[r2SCAN meta-GGA] Cu in Fm-3m, no. 225, Cl_Cu–P_Cu defect pair, 108-site supercell (remark: not checked against measurements; the two sharing one site, which wasn't tried, may be lower; only an order of magnitude, with no vibrational entropy): log₁₀ K_pair at 100 °C (dilute-limit equilibrium ratio of pair concentration to the product of isolated-solute concentrations, all per host atom) = 4.1, log₁₀ K_pair at 400 °C (dilute-limit equilibrium ratio of pair concentration to the product of isolated-solute concentrations, all per host atom) = 2.8